Crystal, Space group, Theory, Theoretical E_g [eV], experimental value
Pt2Ni11B12, C2/m, r2SCAN meta-GGA, 0.0, -
ZrScC, P4/nmm, r2SCAN meta-GGA, 0.0, -
MgCa2TeSe2, Immm, G0W0 with spin-orbit coupling, 3.3, -
GaTe, R-3m, an optimally tuned hybrid with spin-orbit coupling, 0.9, GaTe (C2/m): band gap 1.66 eV (298 K)